DFT results

1. interstitial H in non-crystalline In-Ga oxide of metal ratio In:Ga = 1:2, q = +1, hydroxyl with O–Ga = 1.93 Å and O–In = 2.41 Å, next O at 2.54 Å from H: r2SCAN (remark: a learned potential made the glass; this method's wavenumbers just missed their lab check) harmonic O-H stretch wavenumber 3681 cm-1, O-H bond length 0.971 Å, Bader charge of H 0.59 e